First-principles data

wurtzite-structure AlN with 25% of its cation sites occupied by In, σ = 0, single SQS configuration, Al36In12N48 by DFT (LDA) (remark: not checked against measurements) -> lattice constant a 3.187 Å, lattice constant c 5.131 Å
wurtzite zinc oxide, complex formed by a vacancy on the oxygen sublattice and substitutional nitrogen on the oxygen site, charge 0, spin 1/2, about Cs symmetry, nucleus: Zn with 3 O at 1.93 to 1.98 Å, 3.37 Å from the atom with the most spin by PBEsol on HSE06 geometries (remark: this charge is never the stable one; the isotropic part lacks core polarization) -> isotropic ⁶⁷Zn hyperfine coupling a 53.3 MHz, axial ⁶⁷Zn hyperfine coupling b (A∥ = a + 2b) 3.86 MHz